With r²SCAN, we obtain for Be32Se31S in P-43m, No. 215 a crystallographic density Dx of 4.19 g cm⁻³, an energy relative to competing phases of 1 meV atom⁻¹ and an atomization energy per atom of 4.12 eV atom⁻¹.
With r2SCAN+rVV10, we obtain for ScAuGe in P6_3mc, No. 186 a crystallographic density Dx of 9.45 g cm⁻³, an energy relative to competing phases of -52 meV atom⁻¹ and an atomization energy per atom of 4.82 eV atom⁻¹.
With r2SCAN+U, we obtain for Cu8HgMn7O16 in P-1, No. 2 a crystallographic density Dx of 5.85 g cm⁻³, an energy relative to competing phases of 65 meV atom⁻¹ and a DOS at the Fermi level of 0.19 per eV per atom.
With r²SCAN, we obtain for Mo3NiB3 in Cmcm, No. 63 a crystallographic density Dx of 8.78 g cm⁻³, an energy relative to competing phases of -3 meV atom⁻¹, an atomization energy per atom of 6.24 eV atom⁻¹ and a DOS at the Fermi level of 0.35 per eV per atom.
Calculations on Fe5CoGa6 in Cmmm, No. 65 with r²SCAN yield a crystallographic density Dx of 8.20 g cm⁻³, an energy relative to competing phases of 59 meV atom⁻¹, an atomization energy per atom of 3.84 eV atom⁻¹ and a DOS at the Fermi level of 0.32 per eV per atom.
Calculations on Sr2IrO5 in Pnma, No. 62 with r²SCAN yield a crystallographic density Dx of 6.87 g cm⁻³, an energy relative to competing phases of 2 meV atom⁻¹ and an atomization energy per atom of 5.18 eV atom⁻¹.
With r²SCAN, we obtain for Hf2Al4C5 in P6_3mc, No. 186 a crystallographic density Dx of 6.71 g cm⁻³, an energy relative to competing phases of 24 meV atom⁻¹, an atomization energy per atom of 6.45 eV atom⁻¹ and a DOS at the Fermi level of 0.15 per eV per atom.
Calculations on CaLaN4 in P4/mmm, No. 123 with r2SCAN+rVV10 yield a crystallographic density Dx of 4.76 g cm⁻³, an energy relative to competing phases of 59 meV atom⁻¹, an atomization energy per atom of 5.14 eV atom⁻¹ and a DOS at the Fermi level of 0.44 per eV per atom.
Calculations on magnesium aluminate spinel with r2SCAN+rVV10 yield a crystallographic density Dx of 3.60 g cm⁻³, an energy relative to competing phases of -33 meV atom⁻¹ and an atomization energy per atom of 6.26 eV atom⁻¹. Experimentally, it has a density of 3.6 g/cm³ (spinel, 296 K) and a cohesive energy of 6.101 eV per atom.
With r²SCAN, we obtain for La3Pd6Al2 in Im-3m, No. 229 a crystallographic density Dx of 8.13 g cm⁻³, an energy relative to competing phases of 35 meV atom⁻¹, an atomization energy per atom of 4.83 eV atom⁻¹ and a DOS at the Fermi level of 0.38 per eV per atom.
With r²SCAN, we obtain for Pd4ZnSi in Pmc21 a crystallographic density Dx of 10.10 g cm⁻³, an energy relative to competing phases of 26 meV atom⁻¹, an atomization energy per atom of 4.34 eV atom⁻¹ and a DOS at the Fermi level of 0.45 per eV per atom.
With r²SCAN, we obtain for ScCu3 in I4/mmm, No. 139 a crystallographic density Dx of 7.05 g cm⁻³, an energy relative to competing phases of 71 meV atom⁻¹, an atomization energy per atom of 4.08 eV atom⁻¹ and a DOS at the Fermi level of 0.38 per eV per atom.
With r²SCAN, we obtain for RbDyMgSe3 in Cmcm, No. 63 a crystallographic density Dx of 4.68 g cm⁻³ and an energy relative to competing phases of 28 meV atom⁻¹.
Calculations on Rh2In5 in C2/m, No. 12 with r²SCAN yield a crystallographic density Dx of 9.10 g cm⁻³, an energy relative to competing phases of 57 meV atom⁻¹, an atomization energy per atom of 3.62 eV atom⁻¹ and a DOS at the Fermi level of 0.28 per eV per atom.
Calculations on Rb2PdSe2 in Immm, No. 71 with r2SCAN+rVV10 yield a crystallographic density Dx of 5.02 g cm⁻³, an energy relative to competing phases of -53 meV atom⁻¹ and an atomization energy per atom of 3.35 eV atom⁻¹.
Calculations on TaTe3 in Cmcm with r2SCAN+rVV10 yield a crystallographic density Dx of 8.71 g cm⁻³, an energy relative to competing phases of 15 meV atom⁻¹, an atomization energy per atom of 4.29 eV atom⁻¹ and a DOS at the Fermi level of 0.43 per eV per atom.
With r²SCAN, we obtain for ScNi6Ge4 in R-3m, No. 166 a crystallographic density Dx of 8.16 g cm⁻³, an energy relative to competing phases of 83 meV atom⁻¹, an atomization energy per atom of 4.66 eV atom⁻¹ and a DOS at the Fermi level of 0.74 per eV per atom.
Calculations on gadolinium zirconate pyrochlore with r2SCAN+rVV10 yield a crystallographic density Dx of 6.90 g cm⁻³, an energy relative to competing phases of 18 meV atom⁻¹ and an atomization energy per atom of 7.47 eV atom⁻¹.
With r²SCAN, we obtain for ordered Sr0.5Ca0.5O2 in C2, No. 5 a crystallographic density Dx of 3.83 g cm⁻³, an energy relative to competing phases of 13 meV atom⁻¹ and an atomization energy per atom of 4.64 eV atom⁻¹.
Calculations on Ta2Au in P4_2/mnm, No. 136 with r²SCAN yield a crystallographic density Dx of 17.64 g cm⁻³, an energy relative to competing phases of 71 meV atom⁻¹, an atomization energy per atom of 6.52 eV atom⁻¹ and a DOS at the Fermi level of 0.79 per eV per atom.
Calculations on K2NiF4-type Eu2TiO4 with r²SCAN yield a crystallographic density Dx of 7.43 g cm⁻³, an energy relative to competing phases of -8 meV atom⁻¹, an atomization energy per atom of 6.28 eV atom⁻¹ and a DOS at the Fermi level of 0.37 per eV per atom.
With r2SCAN+U, we obtain for Sr7Cu8ZnO16 in Cm, No. 8 a crystallographic density Dx of 5.75 g cm⁻³ and an energy relative to competing phases of 64 meV atom⁻¹.
Calculations on CuZn2InSe4 in I-42m with r²SCAN yield a crystallographic density Dx of 5.49 g cm⁻³, an energy relative to competing phases of 5 meV atom⁻¹ and an atomization energy per atom of 3.12 eV atom⁻¹.
With r²SCAN, we obtain for karrooite (magnesium dititanate) a crystallographic density Dx of 3.66 g cm⁻³, an energy relative to competing phases of -2 meV atom⁻¹ and an atomization energy per atom of 6.44 eV atom⁻¹. Experimentally, MgTi2O5 (Cmcm) has a density of 3.58 g/cm³.
Calculations on gadolinium bromotungstate in P-1, No. 2 with r2SCAN+U yield a crystallographic density Dx of 6.28 g cm⁻³ and an energy relative to competing phases of -13 meV atom⁻¹.
Calculations on AgVTeO6 in P-31c, No. 163 with r2SCAN+U yield a crystallographic density Dx of 5.60 g cm⁻³ and an energy relative to competing phases of 33 meV atom⁻¹.
Calculations on SrNd2O4 in Pnma, No. 62 with r²SCAN yield a crystallographic density Dx of 6.56 g cm⁻³ and an energy relative to competing phases of 25 meV atom⁻¹.
Calculations on Zr3Cu2Zn in Fd-3m, No. 227 with r²SCAN yield a crystallographic density Dx of 7.43 g cm⁻³, an energy relative to competing phases of 57 meV atom⁻¹, an atomization energy per atom of 4.55 eV atom⁻¹ and a DOS at the Fermi level of 1.02 per eV per atom.
With r2SCAN+rVV10, we obtain for NbS3-HP in P21/m a crystallographic density Dx of 4.16 g cm⁻³, an energy relative to competing phases of -37 meV atom⁻¹, an atomization energy per atom of 4.97 eV atom⁻¹ and a DOS at the Fermi level of 0.11 per eV per atom. In experiments on NbS3 (distorted ZrSe3 type, P-1), the density is 4.143 g/cm³.
With r²SCAN, we obtain for HfMn in Fd-3m, No. 227 a crystallographic density Dx of 11.03 g cm⁻³, an energy relative to competing phases of 13 meV atom⁻¹, an atomization energy per atom of 4.93 eV atom⁻¹ and a DOS at the Fermi level of 0.72 per eV per atom.
Calculations on Ba2V5O9 in P4/mmm (no spin) with r²SCAN yield a crystallographic density Dx of 6.21 g cm⁻³, an atomization energy per atom of 6.02 eV atom⁻¹ and a DOS at the Fermi level of 0.272 per eV per atom.
With r2SCAN+rVV10, we obtain for KTi5Te10 in P-1, No. 2 a crystallographic density Dx of 4.78 g cm⁻³, an energy relative to competing phases of 24 meV atom⁻¹, an atomization energy per atom of 4.02 eV atom⁻¹ and a DOS at the Fermi level of 0.43 per eV per atom.